First-principles data

Q: What does HSE06 give for HfPd2 (Fmmm)?
A: The average volume per atom is 16.9 Å³ per atom.

Task: estimate the r2SCAN result for GaAlIn2NAs3 (Pmm2, No. 25).
Answer: density of states within about 0.2 eV of the Fermi energy 0.024 states/eV per atom

Task: estimate the GFN1-xTB (tight binding) result for Si6Sn2CGe3 (Fmm2, No. 42).
Answer: average volume per atom 22.4 Å³ per atom

Task: estimate the rVV10 result for Ti3PtS3Se5 (P3m1, No. 156).
Answer: average volume per atom 21.5 Å³ per atom

Q: What does SCAN+rVV10 give for Sc6WO12 (R-3)?
A: The heat of formation is -3.66 eV/atom.
Experiment gives it a formation enthalpy of -6577.2 kJ/mol, or -3.5878 eV/atom.

Task: estimate the HSE06 result for Sr3CaSb4N4 (Cm).
Answer: heat of formation -0.47 eV/atom

Q: What does PBEsol give for ScY2AlN4 (I-4, No. 82)?
A: The ΘD (elastic) is 398.5 K.

Q: What does LDA give for WPd2 (Immm, No. 71)?
A: The polycrystalline shear wave velocity is 2.893 km s⁻¹ and the ΘD (elastic) is 396.9 K.

Task: estimate the HSE06 result for LaZrCu2Ga2 (P-6m2, No. 187).
Answer: density of states within about 0.2 eV of the Fermi energy 0.841 states/eV per atom

Task: estimate the PBEsol result for Cs4BeBi2 (R-3m).
Answer: calculated band gap 0.69 eV

Q: What does Hartree-Fock give for In4AsPSb2 (I-4, No. 82) (+2% axial strain in the [001] direction)?
A: The calculated direct band gap is 5.499 eV.

Task: estimate the PBEsol result for ZrHfNbN3 (P3m1).
Answer: frequency of the lowest Γ-point optical mode (negative values denote imaginary frequencies) 124.8 cm^-1

Q: What does WC give for Au2AgGa (I4/mmm, No. 139)?
A: The average volume per atom is 16.8 Å³ per atom.

Q: What does PBEsol give for CoP (Pnma)?
A: The intrinsic resistivity at 300 K is 27.5 micro-ohm cm.

Q: What does PBEsol give for Al3PAsSb (Cm, No. 8) (+6.75% [010]/[001] shear strain)?
A: The calculated band gap is 0.33 eV.

Task: estimate the PET-OMat-S (machine-learned potential) result for GaAl2PAs2 (P3m1) (-1.2% biaxial strain in the (0001) plane).
Answer: average volume per atom 22.3 Å³ per atom

Q: What does PBEsol give for Al5N4P (I-4m2, No. 119)?
A: The density of states within about 0.2 eV of the Fermi energy is 0.089 states/eV per atom.

Q: What does SOGGA give for K2SnHfSe4 (P2/m) (+3.38% shear strain between [100] and [010])?
A: The frequency of the lowest Γ-point optical mode (negative values denote imaginary frequencies) is 54.87 cm^-1.

Q: What does PBEsol give for Nb4Li3 (P6/mmm, No. 191)?
A: The frequency of the lowest Γ-point optical mode (negative values denote imaginary frequencies) is -119.3 cm^-1.

Q: What does r²SCAN+D3(BJ)+SOC give for Ga6NP4As (R3, No. 146)?
A: The effective mass of electrons is 0.12 m₀.

Task: estimate the CHGNet 0.3.0 (machine-learned potential) result for ZnRh2In (Fm-3m, No. 225) (in the LiRh2In lattice).
Answer: frequency of the lowest Γ-point optical mode (negative values denote imaginary frequencies) 93.24 cm^-1

Q: What does evGW0@r²SCAN give for iridarsenite (iridium diarsenide)?
A: The calculated direct band gap is 1.738 eV.

Q: What does vdW-DF2 give for Sn3S5Se (R3)?
A: The calculated band gap is 0.71 eV.

Task: estimate the PBEsol result for half-Heusler HfPtPb.
Answer: incompressibility 141 GPa